Simulation summary

| crystal | space group | functional | mass per unit volume [g/cm^3] |
|---|---|---|---|
| CuNiF$_5$ | C2, No. 5 | r2SCAN+U | 4.76 |